DFT results

compound, space group, method, mass density [g/cm³], formation energy ΔEcp relative to the most competing phases [meV/atom], atomisation energy per atom [eV per atom], total DOS at the Fermi energy [per eV per atom]
Ni3IrO8, P2/m, r2SCAN meta-GGA, 7.38, 57, 4.53, 0.40